DFT results

1. Ca₂Cu₃NiAs₄ (space group P4̄m2, No. 115), neutral copper vacancy (V_Cu) (5-fold site), 30-atom supercell: r²SCAN+SOC D(E) averaged from about 0.4 eV below to about 0.4 eV above EF 0.413 states/eV per atom
2. AuSn₄Sb₃ (space group Pmn2₁, No. 31), lithium-on-tin substitution (Li_Sn) (site 1 of 3), substitution level 1/16: r²SCAN+SOC D(E) averaged from about 0.4 eV below to about 0.4 eV above EF 0.183 states/eV per atom
3. L12 TiAl3 (space group Pm-3m), Cu substituting for Ti, 1 in 8: DFT-PBEsol D(E) averaged from about 0.4 eV below to about 0.4 eV above EF 0.487 states/eV per atom
4. Pt2S2SeTe (space group Cm): DFT (LDA) D(E) averaged from about 0.4 eV below to about 0.4 eV above EF 0.251 states/eV per atom
5. Pt2NiAl3 (space group R3m), Ga substituting for Al (site 2 of 3), 16.7% Ga: DFT-PBEsol D(E) averaged from about 0.4 eV below to about 0.4 eV above EF 0.495 states/eV per atom
6. NbW₃S₂Se₆ (space group Imm2, No. 44), neutral selenium vacancy (V_Se) (site 3 of 3), 24-atom supercell: r²SCAN+rVV10 D(E) averaged from about 0.4 eV below to about 0.4 eV above EF 0.377 states/eV per atom
7. W4Rh5Zn (space group P4/mmm): DFT-PBEsol D(E) averaged from about 0.4 eV below to about 0.4 eV above EF 0.517 states/eV per atom
8. Sr₆IrRh (space group Amm2, No. 38), neutral strontium vacancy (V_Sr) (site 3 of 4), 24-atom supercell: DFT-PBEsol D(E) averaged from about 0.4 eV below to about 0.4 eV above EF 0.597 states/eV per atom
9. Hf₂InN (space group R3̄m, No. 166), carbon-on-nitrogen substitution (C_N), substitution level 1/7: DFT-HSE06 D(E) averaged from about 0.4 eV below to about 0.4 eV above EF 0.301 states/eV per atom
10. tetragonal SnO, lead-on-tin substitution (Pb_Sn), substitution level 1/16: r²SCAN+rVV10 D(E) averaged from about 0.4 eV below to about 0.4 eV above EF 0.036 states/eV per atom
11. La₃TiBi₅ (space group P6₃/mcm, No. 193), calcium-on-lanthanum substitution (Ca_La), substitution level 1/12: DFT-HSE06 D(E) averaged from about 0.4 eV below to about 0.4 eV above EF 0.273 states/eV per atom
12. Sc₅Ga₂Te (space group Fmmm, No. 69), aluminum-on-gallium substitution (Al_Ga), substitution level 1/8: DFT-HSE06 D(E) averaged from about 0.4 eV below to about 0.4 eV above EF 0.735 states/eV per atom
13. Zr₂TiCo₂Si₃ (space group Cmc2₁, No. 36): HSE12s D(E) averaged from about 0.4 eV below to about 0.4 eV above EF 0.456 states/eV per atom, alloy formation enthalpy from the Cmcm parent compounds Zr₃Co₂Si₃ and Ti₃Co₂Si₃ 22.70 meV/atom
14. Hf3Pt4Si4 (space group C2/m), Ni substituting for Si (next to 3 Hf and 6 Pt), 1 in 12: BEEF-vdW D(E) averaged from about 0.4 eV below to about 0.4 eV above EF 0.417 states/eV per atom
15. MgZr₂Al (space group P4/mmm, No. 123), neutral aluminum vacancy (V_Al), 36-atom supercell: DFT (LDA) D(E) averaged from about 0.4 eV below to about 0.4 eV above EF 0.851 states/eV per atom
16. Zr2TiC (space group P-6m2), P substituting for C, 1 in 8: DFT-PBEsol (remark: doubtful: the average over energy may be far from the value at the Fermi level itself, and can even change the other way) D(E) averaged from about 0.4 eV below to about 0.4 eV above EF 0.876 states/eV per atom